Relaxed structures from a DFT study of a regular Si-Si bond near the interface of SiO2 on Si0.5Ge0.5(001) strained to Si

They can include metastable forms and reference structures, such as a clean host or a free molecule. Learned potentials proposed many of the starting structures, and made any amorphous part.

A reaction's end (Ge44H9NO69Si89), relaxed in r2SCAN:
212
Lattice="10.8886 0 0 0 10.8886 0 0.5626 0.159 30.5215" pbc="T T T"
O 2.869 8.144 0.134
O 8.384 2.653 0.248
Si 4.391 4.133 0.63
Si 1.696 7.071 0.587
Si 3.941 9.306 0.622
Si 1.319 1.221 0.702
Si 9.14 9.088 0.744
Si 7.285 1.529 0.756
Si 9.453 3.766 0.838
Si 7.503 7.334 0.756
Si 2.799 5.381 1.87
Ge 5.624 8.215 1.939
Ge 5.723 2.787 2.041
Si 8.317 5.481 1.991
Ge 0.142 8.218 1.96
Si 2.816 10.864 1.998
Si 8.281 10.808 2.111
Ge 0.111 2.616 2.173
Ge 4.209 6.75 3.303
Ge 4.222 1.375 3.353
Si 1.536 4.068 3.394
Ge 9.717 6.778 3.424
Si 1.495 9.54 3.426
Si 7.025 4.146 3.467
Si 6.883 9.54 3.479
Ge 9.624 1.249 3.555
Si 2.882 8.163 4.738
Si 2.894 2.753 4.785
Si 8.327 2.751 4.85
Ge 0.176 5.384 4.848
Ge 5.562 5.422 4.827
Si 8.312 8.18 4.789
Ge 0.151 10.796 4.926
Ge 5.538 10.886 4.865
Ge 1.556 1.371 6.221
Ge 6.969 1.382 6.243
Si 4.201 4.072 6.233
Ge 1.575 6.804 6.21
Ge 6.981 6.812 6.218
Si 4.163 9.498 6.213
Si 9.67 4.054 6.253
Si 9.618 9.472 6.268
Si 2.877 5.412 7.638
Si 8.308 5.397 7.614
Ge 0.156 8.158 7.638
Ge 5.586 8.204 7.629
Si 2.85 10.842 7.621
Si 8.297 10.855 7.639
Ge 0.168 2.734 7.662
Ge 5.593 2.762 7.652
Ge 4.189 1.346 9.011
Ge 9.657 6.755 9.027
Si 1.522 9.517 9.039
Si 6.958 9.539 9.05
Ge 9.643 1.339 9.06
Si 1.555 4.073 9.052
Si 6.993 4.085 9.054
Ge 4.214 6.799 9.054
Si 2.897 2.735 10.441
Si 2.864 8.199 10.446
Si 8.311 8.161 10.391
Ge 5.562 10.884 10.445
Si 8.315 2.746 10.467
Ge 5.614 5.409 10.465
Ge 11.042 5.376 10.452
Ge 11.042 10.837 10.466
Ge 1.551 6.772 11.845
Si 9.62 9.473 11.803
Ge 1.571 1.352 11.853
Ge 6.924 1.397 11.872
Si 4.232 4.062 11.86
Si 9.671 4.059 11.88
Ge 7.014 6.806 11.862
Si 4.178 9.564 11.851
Si 2.919 5.398 13.249
Ge 10.977 8.116 13.21
Ge 5.59 8.234 13.192
Si 8.25 10.8 13.152
Ge 11.08 2.725 13.262
Si 8.35 5.41 13.282
Si 2.877 10.883 13.32
Ge 5.571 2.791 13.371
Ge 9.619 1.244 14.499
Ge 4.271 6.836 14.618
Si 1.474 9.443 14.562
Si 6.951 9.524 14.633
Si 1.604 4.067 14.658
Si 7.026 4.147 14.743
Ge 4.184 1.389 14.823
Ge 9.658 6.771 14.751
Si 10.943 10.718 15.864
Si 8.387 2.659 15.959
Si 2.814 8.152 15.97
Ge 11.141 5.384 16.093
Ge 5.816 5.707 16.124
Si 8.276 8.221 16.064
Ge 5.676 10.879 16.123
Si 3.023 2.979 16.233
O 1.07 0.872 16.615
Si 10.085 3.61 17.244
Si 4.06 9.589 17.294
Si 9.44 9.742 17.349
Si 7.331 1.163 17.41
Si 4.231 4.597 17.361
Si 1.826 6.578 17.417
Si 0.797 2 17.746
O 2.297 2.644 17.725
Ge 6.965 7.177 17.773
H 3.155 10.633 17.839
O 3.072 5.633 17.921
O 8.423 10.923 17.907
O 5.013 3.967 18.642
H 9.64 4.007 18.591
O 6.798 1.995 18.711
O 10.002 8.942 18.663
O 1.115 7.18 18.756
Si 5.392 8.58 18.902
O 11.205 1.229 19.088
Si 6.318 3.386 19.388
O 7.544 4.457 19.429
O 9.605 6.4 19.457
Si 10.632 7.674 19.458
Si 8.028 6.007 19.653
O 5.948 9.892 19.747
H 2.807 8.709 19.757
H 2.845 10.37 19.755
O 4.877 7.522 20.067
N 2.45 9.549 20.185
Si 10.842 1.342 20.66
O 5.828 3.078 20.882
O 9.238 1.298 20.972
O 10.931 8.17 20.965
O 0.603 2.728 21.149
O 7.772 6.301 21.244
H 2.696 9.558 21.164
Si 5.625 10.449 21.242
O 4.569 0.786 21.306
O 0.55 10.933 21.416
O 3.22 2.99 21.505
Si 4.674 2.351 21.742
Si 4.657 7.672 21.674
O 6.975 0.155 21.867
O 1.612 5.043 21.875
Si 10.832 9.501 21.886
Si 1.749 3.42 22.045
O 3.118 7.295 22.005
Si 8.544 0.342 22.1
O 5.018 9.202 22.094
O 9.236 9.766 22.082
O 5.581 6.67 22.525
Si 7.076 6.084 22.695
Si 2.365 6.118 22.819
O 7.019 4.523 23.146
O 5.173 2.548 23.274
O 0.682 9.198 23.283
O 1.466 2.908 23.548
O 8.754 1.006 23.553
O 3.479 5.255 23.616
O 1.381 6.756 23.919
O 7.806 6.931 23.866
Si 6.2 3.493 24.106
H 1.955 3.277 24.291
Si 0.68 8.104 24.463
O 10.075 7.727 24.878
Si 8.095 1.206 25.006
O 7.176 2.538 24.967
O 5.353 4.379 25.165
Si 3.925 5.12 25.153
Si 8.618 7.193 25.24
O 7.215 10.778 25.407
O 1.443 8.702 25.736
O 2.757 4.194 25.805
O 4.034 6.572 25.837
O 9.318 1.44 26.038
O 8.727 5.784 26.046
O 7.947 8.335 26.182
O 5.437 8.829 26.2
Si 6.888 9.541 26.413
H 2.885 10.65 26.449
O 0.774 2.669 26.663
Si 4.552 7.663 26.918
Si 2.182 9.465 26.951
Si 2.05 3.553 27.11
Si 10.171 2.223 27.156
O 9.383 3.599 27.521
Si 8.986 5.174 27.523
O 3.265 8.403 27.57
O 3.143 2.614 27.838
O 5.304 4.161 27.921
O 6.925 10.17 27.913
O 5.434 6.842 28.013
O 1.642 4.77 28.081
O 1.095 9.936 28.058
O 5.406 1.456 28.25
O 10.201 6.028 28.209
O 10.367 1.173 28.381
O 7.621 5.344 28.365
Si 4.592 2.825 28.52
Si 6.033 5.454 28.602
Si 6.176 0.229 28.99
Si 0.604 5.525 29.059
Si 11.028 10.748 29.079
O 9.914 9.732 29.686
O 1.426 6.716 29.779
H 7.761 7.269 29.848
O 5.111 10.21 29.813
O 7.266 0.906 29.967
O 4.44 3.124 30.107
O 10.938 4.456 30.126
H 2.445 2.274 30.215
O 5.745 5.392 30.204
O 0.96 0.308 30.394

A reaction's end (Ge44H9NO69Si89), relaxed in r2SCAN:
212
Lattice="10.8886 0 0 0 10.8886 0 0.5626 0.159 30.5215" pbc="T T T"
O 2.883 8.182 0.121
O 8.394 2.689 0.245
Si 4.422 4.155 0.617
Si 1.71 7.107 0.573
Si 3.955 9.342 0.611
Si 1.333 1.266 0.688
Si 9.163 9.113 0.744
Si 7.304 1.556 0.752
Si 9.454 3.807 0.842
Si 7.52 7.366 0.754
Si 2.822 5.413 1.846
Ge 5.642 8.256 1.928
Si 2.833 0.017 1.981
Ge 5.746 2.817 2.039
Si 8.327 5.519 1.997
Ge 0.165 8.251 1.958
Si 8.306 10.841 2.104
Ge 0.128 2.662 2.16
Ge 4.24 1.412 3.345
Ge 4.225 6.79 3.284
Si 1.557 4.111 3.379
Ge 9.736 6.816 3.42
Si 1.518 9.583 3.412
Ge 9.643 1.296 3.539
Si 7.039 4.183 3.465
Si 6.904 9.578 3.47
Si 2.905 8.207 4.724
Si 2.916 2.797 4.771
Si 8.35 2.795 4.842
Ge 0.201 5.426 4.839
Ge 5.578 5.468 4.812
Si 8.336 8.224 4.782
Ge 5.561 0.039 4.856
Ge 0.177 10.849 4.901
Ge 1.575 1.418 6.204
Ge 6.994 1.425 6.232
Si 4.221 4.12 6.216
Si 9.693 4.101 6.242
Ge 1.599 6.852 6.198
Ge 6.999 6.854 6.202
Si 4.186 9.54 6.202
Si 9.651 9.531 6.243
Ge 0.194 2.783 7.647
Ge 5.619 2.816 7.632
Si 8.33 5.447 7.6
Si 2.905 5.462 7.623
Ge 0.19 8.228 7.613
Ge 5.612 8.246 7.617
Si 2.87 10.892 7.602
Si 8.334 10.903 7.623
Ge 4.208 1.405 8.98
Ge 9.673 1.392 9.05
Si 1.577 4.13 9.031
Si 7.016 4.133 9.042
Ge 4.243 6.842 9.047
Ge 9.67 6.842 8.984
Si 1.561 9.567 9.036
Si 6.997 9.582 9.024
Si 2.928 2.798 10.419
Ge 11.069 5.484 10.386
Si 8.325 8.206 10.393
Si 2.915 8.253 10.447
Ge 5.598 10.937 10.385
Si 8.339 2.799 10.454
Ge 5.643 5.456 10.465
Ge 11.069 10.885 10.455
Ge 1.622 1.397 11.822
Ge 6.926 1.433 11.838
Si 9.687 4.195 11.795
Ge 1.577 6.832 11.826
Si 9.64 9.526 11.793
Si 4.283 9.605 11.826
Si 4.254 4.117 11.861
Ge 7.033 6.845 11.886
Ge 0.251 2.898 13.103
Si 8.239 10.838 13.133
Si 2.959 5.483 13.246
Ge 11.01 8.18 13.197
Si 8.374 5.454 13.306
Ge 5.653 8.287 13.255
Si 2.991 10.931 13.258
Ge 5.595 2.827 13.358
Ge 9.57 1.516 14.242
Si 1.587 9.518 14.473
Si 1.636 4.12 14.606
Ge 4.258 6.929 14.678
Si 7.049 9.544 14.73
Ge 4.256 1.4 14.834
Si 7.022 4.168 14.761
Ge 9.694 6.838 14.754
Si 10.971 0.098 15.364
Si 8.375 2.634 15.958
Ge 11.16 5.411 16.037
H 9.939 10.115 15.993
Ge 5.796 5.721 16.142
Si 2.747 8.216 16.061
Si 3.02 2.993 16.171
Si 8.39 8.229 16.211
Ge 5.702 10.858 16.2
O 0.837 0.971 16.519
Si 10.031 3.693 17.184
Si 4.197 4.593 17.355
Si 4.065 9.579 17.397
Si 7.437 1.05 17.471
Si 1.754 6.57 17.474
H 0.875 10.354 17.501
O 2.255 2.62 17.625
Si 0.715 2.093 17.692
Ge 7.021 7.079 17.817
Si 9.52 9.491 17.821
O 3.03 5.623 17.933
N 0.336 9.631 17.937
O 8.562 10.851 18.013
H 3.225 10.579 18.125
H 9.534 4.095 18.501
O 4.981 3.86 18.586
O 6.828 1.904 18.727
O 0.924 7.012 18.812
Si 5.403 8.463 18.929
H 0.711 9.524 18.869
O 11.228 1.377 19.088
O 9.415 8.482 19.148
Si 6.254 3.269 19.386
O 7.466 4.332 19.511
Si 7.972 5.857 19.738
Si 10.481 7.351 19.68
O 9.604 5.992 19.766
O 5.963 9.76 19.794
O 4.766 7.439 20.058
Si 10.876 1.165 20.642
O 5.734 2.971 20.867
O 9.278 1.056 20.961
O 11.032 7.939 21.093
O 0.629 10.616 21.103
O 4.595 0.668 21.348
O 7.602 6.303 21.264
Si 5.616 10.308 21.286
O 0.579 2.444 21.4
O 3.174 2.84 21.587
Si 4.518 7.572 21.66
Si 4.643 2.228 21.782
Si 10.904 9.336 21.909
O 7.001 10.807 21.933
O 1.518 4.858 21.969
O 2.981 7.164 21.952
Si 8.569 0.173 22.135
O 4.888 9.095 22.086
Si 1.724 3.244 22.193
O 9.334 9.635 22.192
O 5.431 6.587 22.55
Si 6.94 6.051 22.719
Si 2.275 6.001 22.831
O 6.956 4.479 23.129
O 5.183 2.447 23.296
O 0.799 9.17 23.309
O 8.758 0.947 23.536
O 3.429 5.19 23.627
O 1.534 2.784 23.725
O 1.319 6.669 23.942
O 7.641 6.905 23.904
Si 6.182 3.434 24.108
H 1.998 3.249 24.43
Si 0.641 8.04 24.458
O 9.978 7.731 24.69
Si 8.126 1.189 24.996
O 7.204 2.518 24.957
O 5.327 4.32 25.16
Si 3.923 5.106 25.151
Si 8.569 7.182 25.2
O 7.249 10.768 25.422
O 4.083 6.575 25.791
O 1.294 8.557 25.826
O 2.755 4.226 25.855
O 9.362 1.451 26.005
O 8.759 5.782 26.007
O 7.962 8.319 26.193
O 5.454 8.844 26.205
H 2.795 10.55 26.274
Si 6.913 9.535 26.425
O 0.793 2.688 26.709
Si 4.564 7.664 26.892
Si 2.133 9.409 26.915
Si 10.18 2.233 27.151
Si 2.073 3.562 27.157
O 9.378 3.604 27.506
Si 9.01 5.187 27.491
O 3.259 8.389 27.526
O 3.181 2.612 27.846
O 5.343 4.17 27.912
O 6.959 10.165 27.925
O 5.435 6.848 28
O 1.69 4.769 28.148
O 1.13 9.968 28.06
O 5.454 1.47 28.229
O 10.242 6.035 28.156
O 7.648 5.389 28.335
O 10.353 1.175 28.373
Si 4.635 2.833 28.512
Si 6.061 5.472 28.587
Si 6.208 0.242 28.985
Si 0.619 5.559 29.058
Si 11.046 10.768 29.073
O 9.944 9.742 29.684
O 1.423 6.769 29.769
H 7.788 7.292 29.844
O 5.126 10.24 29.801
O 7.289 0.924 29.967
O 4.487 3.132 30.1
O 10.92 4.518 30.13
H 2.457 2.325 30.203
O 5.782 5.408 30.19
O 0.973 0.352 30.383

A reaction's end (Ge44H9NO69Si89), relaxed in r2SCAN:
212
Lattice="10.8886 0 0 0 10.8886 0 0.5626 0.159 30.5215" pbc="T T T"
O 2.865 8.148 0.131
O 8.38 2.657 0.244
Si 4.392 4.134 0.629
Si 1.693 7.074 0.584
Si 3.938 9.309 0.62
Si 1.319 1.225 0.7
Si 9.138 9.091 0.741
Si 7.283 1.532 0.754
Si 9.451 3.769 0.834
Si 7.5 7.338 0.752
Si 2.797 5.383 1.866
Ge 5.621 8.217 1.935
Ge 5.721 2.79 2.041
Si 8.314 5.485 1.986
Ge 0.139 8.222 1.957
Si 2.814 10.868 1.996
Si 8.278 10.811 2.109
Ge 0.106 2.618 2.17
Ge 4.204 6.754 3.299
Ge 4.219 1.38 3.353
Si 1.53 4.071 3.39
Ge 9.712 6.782 3.421
Si 1.49 9.545 3.422
Si 7.022 4.151 3.464
Si 6.878 9.544 3.476
Ge 9.618 1.253 3.553
Si 2.876 8.167 4.734
Si 2.888 2.757 4.782
Si 8.321 2.756 4.847
Ge 0.17 5.388 4.844
Ge 5.557 5.426 4.824
Si 8.306 8.184 4.786
Ge 0.146 10.8 4.922
Ge 5.533 10.89 4.862
Ge 1.548 1.376 6.217
Ge 6.963 1.388 6.239
Si 4.194 4.078 6.23
Si 9.663 4.06 6.25
Ge 1.568 6.81 6.206
Ge 6.974 6.818 6.215
Si 4.156 9.503 6.209
Si 9.611 9.478 6.265
Ge 5.585 2.767 7.649
Si 2.869 5.418 7.634
Si 8.3 5.403 7.61
Ge 0.149 8.163 7.633
Ge 5.577 8.209 7.626
Si 2.841 10.847 7.616
Si 8.29 10.861 7.636
Ge 0.16 2.739 7.658
Ge 4.18 1.351 9.005
Si 1.546 4.08 9.047
Si 6.984 4.092 9.05
Ge 9.648 6.761 9.022
Si 1.512 9.524 9.036
Si 6.949 9.546 9.045
Ge 9.634 1.346 9.057
Ge 4.204 6.805 9.052
Si 2.888 2.741 10.435
Ge 11.032 5.382 10.448
Si 2.854 8.206 10.443
Si 8.302 8.167 10.384
Ge 5.552 10.889 10.44
Si 8.305 2.754 10.463
Ge 5.604 5.415 10.463
Ge 11.031 10.843 10.464
Ge 1.561 1.361 11.847
Ge 1.539 6.781 11.84
Si 9.606 9.48 11.8
Si 4.167 9.57 11.848
Ge 6.911 1.405 11.865
Si 4.221 4.067 11.855
Si 9.659 4.068 11.877
Ge 7.005 6.815 11.857
Si 8.23 10.807 13.147
Si 2.908 5.406 13.242
Ge 10.962 8.123 13.206
Ge 5.581 8.24 13.189
Ge 11.069 2.733 13.257
Si 8.338 5.419 13.279
Si 2.867 10.892 13.314
Ge 5.56 2.798 13.368
Ge 9.603 1.251 14.486
Ge 4.269 6.834 14.612
Si 1.465 9.45 14.553
Si 6.933 9.535 14.634
Si 1.591 4.079 14.653
Si 7.014 4.158 14.739
Ge 4.173 1.397 14.819
Ge 9.64 6.783 14.752
Si 10.929 10.725 15.848
Si 8.374 2.665 15.948
Si 2.813 8.159 15.951
Ge 11.125 5.394 16.091
Ge 5.812 5.716 16.131
Si 8.25 8.229 16.067
Ge 5.651 10.88 16.131
Si 3.017 2.995 16.221
O 1.051 0.894 16.586
Si 10.065 3.62 17.241
Si 4.024 9.598 17.305
Si 9.42 9.757 17.336
Si 7.314 1.174 17.399
Si 4.221 4.609 17.363
Si 1.823 6.594 17.395
Si 0.786 2.016 17.724
O 2.286 2.656 17.711
Ge 6.916 7.22 17.78
H 3.083 10.637 17.799
O 3.057 5.646 17.918
O 8.416 10.944 17.898
H 9.618 4.012 18.59
O 6.791 2.014 18.698
O 4.988 3.973 18.651
O 1.111 7.234 18.727
O 9.984 8.966 18.662
Si 5.314 8.6 18.944
O 11.224 1.222 19.067
Si 6.305 3.398 19.384
O 7.522 4.48 19.42
O 9.588 6.415 19.449
Si 10.609 7.68 19.428
Si 7.997 6.033 19.643
O 5.969 9.883 19.755
H 2.653 10.425 19.773
H 2.35 8.832 19.929
O 4.929 7.477 20.091
N 2.955 9.583 20.244
Si 10.876 1.316 20.642
O 5.84 3.069 20.882
O 10.999 8.191 20.918
O 9.283 1.277 20.982
O 0.646 2.686 21.155
O 7.771 6.315 21.243
H 2.736 9.734 21.221
Si 5.629 10.431 21.248
O 4.58 0.774 21.348
O 0.602 10.86 21.32
O 3.246 2.986 21.52
Si 4.675 7.667 21.686
O 6.989 0.166 21.845
Si 4.698 2.342 21.757
O 1.626 5.035 21.869
Si 10.831 9.483 21.881
O 3.127 7.304 22.016
Si 8.551 0.336 22.096
Si 1.774 3.411 22.052
O 5.102 9.173 22.136
O 9.246 9.756 22.072
O 5.573 6.636 22.543
Si 7.079 6.084 22.695
Si 2.374 6.115 22.816
O 7.052 4.521 23.149
O 5.2 2.551 23.285
O 0.681 9.194 23.277
O 8.764 0.989 23.552
O 1.479 2.908 23.556
O 3.476 5.247 23.62
O 1.372 6.749 23.904
O 7.811 6.939 23.863
Si 6.226 3.499 24.11
H 1.962 3.285 24.299
Si 0.684 8.097 24.461
O 10.079 7.731 24.881
Si 8.108 1.202 25.007
O 7.201 2.542 24.972
O 5.374 4.392 25.161
Si 3.938 5.119 25.153
Si 8.619 7.195 25.239
O 7.22 10.779 25.409
O 1.456 8.699 25.726
O 2.777 4.187 25.811
O 4.038 6.573 25.835
O 9.335 1.431 26.033
O 8.728 5.784 26.041
O 7.951 8.336 26.184
O 5.44 8.83 26.199
Si 6.892 9.541 26.413
H 2.888 10.65 26.448
O 0.781 2.673 26.659
Si 4.556 7.663 26.916
Si 2.187 9.464 26.948
Si 2.058 3.553 27.112
Si 10.179 2.223 27.152
O 9.385 3.596 27.512
Si 8.988 5.172 27.517
O 3.269 8.403 27.568
O 3.143 2.61 27.846
O 5.302 4.16 27.918
O 6.927 10.169 27.914
O 5.438 6.841 28.01
O 1.093 9.932 28.049
O 1.646 4.773 28.077
O 5.409 1.456 28.245
O 10.202 6.026 28.202
O 10.376 1.177 28.38
O 7.622 5.339 28.36
Si 4.594 2.823 28.52
Si 6.035 5.452 28.599
Si 6.176 0.229 28.989
Si 0.605 5.525 29.055
Si 11.034 10.748 29.075
O 9.916 9.737 29.684
O 1.423 6.719 29.776
H 7.759 7.273 29.842
O 5.108 10.212 29.81
O 7.264 0.908 29.966
O 4.446 3.121 30.107
O 10.937 4.456 30.121
H 2.443 2.286 30.218
O 5.747 5.391 30.201
O 0.973 0.305 30.386

A reaction's end (Ge44H9NO69Si89), relaxed in r2SCAN:
212
Lattice="10.8886 0 0 0 10.8886 0 0.5626 0.159 30.5215" pbc="T T T"
O 2.877 8.146 0.118
O 8.396 2.654 0.241
Si 4.415 4.137 0.621
Si 1.703 7.073 0.569
Si 3.951 9.308 0.602
Si 1.322 1.245 0.693
Si 7.514 7.338 0.743
Si 9.153 9.091 0.729
Si 7.3 1.53 0.753
Si 9.459 3.773 0.83
Si 2.813 5.384 1.852
Ge 0.154 8.221 1.947
Ge 5.635 8.22 1.925
Ge 5.74 2.792 2.037
Si 8.325 5.487 1.982
Si 2.825 10.872 1.97
Si 8.298 10.809 2.104
Ge 0.12 2.632 2.171
Ge 4.23 1.379 3.336
Ge 4.223 6.753 3.288
Si 1.549 4.08 3.386
Ge 9.728 6.783 3.413
Si 1.514 9.545 3.403
Ge 9.639 1.252 3.547
Si 7.041 4.149 3.461
Si 6.894 9.543 3.468
Si 2.896 8.168 4.721
Si 2.908 2.758 4.772
Si 8.341 2.753 4.842
Ge 0.186 5.392 4.84
Ge 5.576 5.426 4.815
Si 8.324 8.185 4.779
Ge 0.176 10.798 4.907
Ge 5.545 10.892 4.85
Ge 1.571 1.376 6.208
Ge 6.977 1.386 6.23
Si 4.215 4.077 6.22
Si 9.681 4.058 6.245
Ge 1.587 6.815 6.195
Ge 6.994 6.815 6.207
Si 4.173 9.502 6.2
Si 9.643 9.476 6.248
Ge 0.183 2.738 7.65
Ge 5.604 2.768 7.643
Si 2.89 5.423 7.619
Si 8.317 5.398 7.609
Ge 0.166 8.156 7.631
Ge 5.599 8.208 7.614
Si 2.859 10.844 7.61
Si 8.326 10.863 7.609
Ge 4.207 1.343 8.997
Ge 9.645 1.356 9.049
Si 1.573 4.082 9.031
Ge 9.676 6.743 9.025
Ge 4.222 6.807 9.041
Si 1.523 9.526 9.03
Si 7.009 9.529 9.01
Si 6.996 4.095 9.053
Si 2.911 2.745 10.415
Si 8.322 8.141 10.387
Si 2.874 8.211 10.43
Ge 5.641 10.892 10.384
Si 8.329 2.77 10.47
Ge 5.612 5.419 10.466
Ge 11.058 5.36 10.455
Ge 11.022 10.836 10.453
Ge 1.551 1.377 11.8
Ge 1.559 6.775 11.831
Si 9.603 9.469 11.804
Si 4.271 9.568 11.762
Ge 6.946 1.409 11.865
Si 4.236 4.061 11.857
Si 9.677 4.068 11.913
Ge 7.027 6.79 11.879
Si 3.003 0.068 13.137
Si 2.908 5.39 13.243
Ge 10.978 8.119 13.199
Ge 5.598 8.227 13.192
Si 8.214 10.781 13.165
Ge 11.058 2.688 13.287
Si 8.356 5.416 13.345
Ge 5.605 2.813 13.367
Si 1.701 9.453 14.292
Ge 9.601 1.166 14.544
Ge 4.321 6.775 14.606
Si 1.545 4.102 14.656
Si 6.864 9.568 14.673
Ge 4.138 1.461 14.769
Si 7.069 4.081 14.821
Ge 9.601 6.862 14.811
Si 0.362 10.723 15.603
Si 2.812 8.108 15.86
Si 8.354 2.492 16.083
Ge 11.038 5.361 16.119
Si 8.25 8.401 16.149
Ge 5.481 10.898 16.128
Si 3.012 3.066 16.203
Ge 5.855 5.689 16.17
O 1.159 0.92 16.509
H 11.041 8.514 16.508
N 10.982 9.462 16.865
Si 10.057 3.531 17.298
Si 3.919 9.525 17.308
Si 4.177 4.687 17.399
Si 1.728 6.619 17.366
H 9.815 0.384 17.477
Si 7.089 1.066 17.527
H 0.862 9.576 17.529
Si 0.85 1.971 17.717
O 2.317 2.684 17.693
Si 9.259 9.896 17.684
Ge 6.95 7.226 17.79
O 2.993 5.728 17.913
H 2.95 10.43 17.996
O 7.822 10.659 18.191
O 0.961 7.374 18.612
O 6.571 2.07 18.701
H 9.646 3.914 18.663
O 4.881 4.103 18.746
Si 5.269 8.529 18.894
O 9.668 8.981 19.029
O 0.556 1.162 19.09
Si 6.2 3.463 19.422
O 7.469 4.487 19.418
O 9.595 6.347 19.499
Si 10.529 7.686 19.523
Si 7.992 6.023 19.66
O 5.71 9.874 19.727
O 4.732 7.488 20.056
Si 11.004 1.168 20.645
O 9.393 1.067 20.912
O 5.801 3.134 20.938
O 11.073 8.065 21.004
O 7.739 6.333 21.248
O 0.649 2.553 21.253
Si 5.61 10.376 21.259
O 0.766 10.708 21.283
O 4.665 0.779 21.426
O 3.236 2.929 21.598
Si 4.559 7.631 21.668
O 7.086 10.784 21.746
Si 4.709 2.344 21.824
O 1.577 4.936 21.941
Si 10.983 9.386 21.946
O 3.034 7.236 22.028
Si 8.621 0.203 22.066
Si 1.758 3.318 22.134
O 4.947 9.15 22.1
O 9.413 9.689 22.227
O 5.516 6.623 22.484
Si 7.027 6.1 22.69
Si 2.337 6.034 22.855
O 7.044 4.541 23.151
O 5.229 2.549 23.345
O 0.852 9.116 23.338
O 8.688 1.013 23.461
O 1.488 2.829 23.647
O 3.496 5.205 23.627
O 7.704 6.971 23.877
O 1.37 6.637 23.993
Si 6.255 3.518 24.141
H 1.978 3.23 24.373
Si 0.693 8.01 24.502
O 10.036 7.704 24.754
Si 8.129 1.212 24.958
O 7.25 2.572 24.991
O 5.408 4.417 25.19
Si 3.96 5.121 25.163
Si 8.594 7.201 25.208
O 7.247 10.793 25.392
O 2.812 4.187 25.837
O 4.049 6.59 25.818
O 9.399 1.423 25.941
O 1.355 8.547 25.857
O 8.72 5.791 26.014
O 7.992 8.357 26.179
O 5.476 8.834 26.186
H 2.813 10.57 26.312
Si 6.923 9.556 26.399
O 0.81 2.671 26.659
Si 4.586 7.67 26.902
Si 2.169 9.416 26.949
Si 10.197 2.211 27.101
Si 2.083 3.545 27.127
O 9.388 3.58 27.452
Si 8.998 5.159 27.479
O 3.31 8.417 27.566
O 3.16 2.592 27.857
O 5.313 4.155 27.917
O 6.958 10.179 27.901
O 5.467 6.835 27.989
O 1.674 4.76 28.098
O 1.149 9.953 28.087
O 5.434 1.454 28.241
O 10.222 6.003 28.161
O 10.36 1.156 28.328
O 7.643 5.322 28.343
Si 4.614 2.815 28.522
Si 6.056 5.446 28.585
Si 6.2 0.226 28.981
Si 0.613 5.522 29.043
Si 11.036 10.761 29.066
O 9.93 9.734 29.672
O 1.421 6.725 29.764
H 7.777 7.266 29.833
O 5.133 10.2 29.793
O 7.281 0.9 29.968
O 4.472 3.113 30.11
O 10.934 4.465 30.113
H 2.455 2.302 30.213
O 5.768 5.391 30.189
O 0.932 0.359 30.389
